Simulation summary

| crystal | case | functional | remark | result |
|---|---|---|---|---|
| six-coordinate site of α-AlF$_{3}$(01$\bar{1}$2) | ligand transfer F* + Sn(acac)2 → acac* + SnF(acac), which hands acac to a top Al atom (originally bonded to 6 F), 1.92 nm² slab cell | r2SCAN+rVV10 | the product has a lower form | zero-point correction to the reaction energy (from the separated reactants to the separated products) 0.00 eV |
| a single Zn adatom on Si(100)-(2×1), with one OH and one H on each dimer, and every OH on the same side of the row | - | rev-vdW-DF2 | the same calculation in r2SCAN+rVV10 missed its lab check on metal adatoms; the adatom is only metastable, as it can react with the surface | adsorption energy from the free atom (negative if bound) -0.177 eV |